Calculated properties

Within HSE06+D3(BJ), monoclinic YBiS2Se (space group P2/m) is found to have a theoretical VBM–CBM gap of 1.81 eV.